First-principles data

1. chalcopyrite AgFeSe2 (I-42d), transition: Néel: r2SCAN linear response, Monte Carlo T_N (linear response) 750 K